Within r2SCAN meta-GGA, MnCo4Ga3 (Pmmm) (remark: doubtful) is found to have an average volume per atom of 11.8 Å³ per atom.